* zinc-blende GaAs [F-43m], Ir on Ga's site, charge +1, spin 1/2, about C3v symmetry, nucleus: As with 4 Ga at 2.45 to 2.46 Å, 6.22 Å from the atom with the most spin, mean of 3 alike: HSE06 (remark: sensitive to the k-mesh; rough, as it's sensitive to the k-mesh) quadrupole coupling constant e²qQ/h of ⁷⁵As 12.0 MHz, η<sub>EFG</sub> 0.61